First-principles data

When Rh$_2$PtGe (Cmcm, #63) is calculated with r²SCAN, the saturation magnetization is 0.17 T and the P(E$_F$) is -20 %. When MnIn$_4$SnS$_8$ (R3m, #160) is calculated with r²SCAN, the saturation magnetization is 0.18 T and the P(E$_F$) is 64 %. We ran r²SCAN on Ni$_4$Rh$_3$Ir$_2$ (C2/m, #12) and found that its saturation magnetization is 0.62 T and its P(E$_F$) is -17 %. When C$_{18}$H$_{30}$N$_8$NiO$_{10}$ (P$\bar{1}$, #2) is calculated with r2SCAN+rVV10, the saturation magnetization is 0.041 T. We ran r²SCAN on Ag$_3$PdF$_8$ (C222, #21) and found that its saturation magnetization is 0.056 T and its P(E$_F$) is -85 %. When Li$_4$Cr$_3$V$_3$O$_{12}$ (P$\bar{1}$, #2) is calculated with r2SCAN+U, the saturation magnetization is 0.055 T. When FrPuF$_6$ (R$\bar{3}$, #148) is calculated with r2SCAN+U, the saturation magnetization is 0.22 T. We ran r2SCAN+U on Co2OF3 (C2/m) and found that its saturation magnetization is 0.088 T. When C28H16N10NiS4 (I-4) is calculated with r2SCAN+rVV10, the saturation magnetization is 0.035 T. We ran r2SCAN+rVV10 on BaCeAgSe$_3$ (Cmcm, #63) and found that its saturation magnetization is 0.069 T. We ran r2SCAN+rVV10 on Tl4La3CeS8 (R-3m) and found that its saturation magnetization is 0.025 T. We ran r²SCAN on TlCu(SeO$_4$)$_2$ (R$\bar{3}$, #148) and found that its saturation magnetization is 0.13 T.